According to r²SCAN, an O atom (bonded to 2 In, 1 Ga and 1 Zn; 3.34 Å from the defect) at interstitial H (charge -1; as H on metal; nearest metals Ga at 1.6 Å, Zn at 1.7 Å, In at 2.9 Å, Zn at 3.0 Å and Zn at 3.5 Å) in amorphous InGaZnO4 (remark: such values missed their lab check; a learned potential made the glass; usually not the lowest form at this charge; includes a lasting rearrangement of the glass) has a ¹⁷O quadrupolar coupling constant C_Q of 1.42 MHz and an asymmetry parameter η of the electric field gradient tensor of 0.34. According to ωB97M-V//r2SCAN+rVV10, the reaction O-[C3H9Si]* + Ta(NMe2)5 → O-Ta(NMe2)4* + [C3H9Si]NMe2 (Ta(NMe2)5 = pentakis(dimethylamido)tantalum) at a full inhibitor layer of (dimethylamino)trimethylsilane (bound by SiMe3(NMe2) + H* → SiC3H9* + C2H7N; 2.8 per nm²), less one molecule per cell, on OH-terminated amorphous SiO$_{2}$ (4.1 OH nm⁻²) (supercell area of 1.45 nm²) (remark: not checked against measurements; one patch of a glass that a learned potential made; the slab has a lower form) has a reaction energy from the separated reactants to the adsorbed products of -0.72 eV and a reaction energy between isolated reactants and isolated products of -0.15 eV.